Computed values

When Th2Te (thorium telluride) (P4/nmm) is calculated with r2SCAN+rVV10, the heat of formation is -0.67 eV per atom. When Sr2FeRhO6 (strontium iron rhodium oxide) (P4/mmm) (transition: Curie) is calculated with r2SCAN linear response, mean field, the mean-field Curie temperature from linear-response theory is 891 K. We ran DFT (r2SCAN) on BrO4WY (C2/m) and found that its volume per atom is 17.9 Å^3/atom. When NiAs-type CuSn (P6_3/mmc) (wavelength: 633, thickness: 10) is calculated with r2SCAN+rVV10, from the optical spectrum, the Drude plasma frequency is 8.29 eV. When beryllium silicon nitride (Cc) is calculated with DFT (r2SCAN), the heat of formation is -1.25 eV per atom. We ran r2SCAN+U+rVV10 on MnGe3O7 (R-3) and found that its computed minimum direct energy gap is 3.07 eV. When lithium hexafluorosilicate (P4_2/mnm) is calculated with hybrid DFT (HSE06), the computed electronic band gap is 10.70 eV. When K2Zr2O5 (potassium zirconium oxide) (C2/c) is calculated with DFT (r2SCAN), the computed minimum direct energy gap is 4.48 eV. We ran r2SCAN+rVV10 on FKO5Os2 (I4_1md) and found that its volume per atom is 14.6 Å^3/atom. We ran r2SCAN+U+rVV10 on Ga2GeO5 (Cc) and found that its volume per atom is 9.7 Å^3/atom. We ran DFT (r2SCAN) on Cs2AgMoCl6 (cesium silver molybdenum chloride) (Fm-3m) and found that its D_calc is 4.04 g/cm3, its E_hull (compound itself excluded from the hull) is -11 meV atom⁻¹ and its E_coh is 3.37 eV per atom. When C2Cl5N (Cc) is calculated with r2SCAN+D4, the D_calc is 1.76 g/cm3. We ran hybrid DFT (HSE06) on Ba2BeF6 (barium beryllium fluoride) (C2/c) and found that its computed electronic band gap is 9.38 eV. When iron(III) oxide (P4_2/m) is calculated with r2SCAN+U, the net magnetization is 0.00 μB/atom. As measured, Fe2O3 (γ (maghemite)) has a saturation moment per atom of 0.478 μB (0 K). When LaMg3Sb3 (lanthanum magnesium antimonide) (R3m) is calculated with r2SCAN+rVV10, the net magnetization is 0.00 μB/atom. When Cl8O2P2 (P-1) is calculated with r2SCAN+D4, the D_calc is 1.98 g/cm3 and the E_hull (compound itself excluded from the hull) is 13 meV atom⁻¹.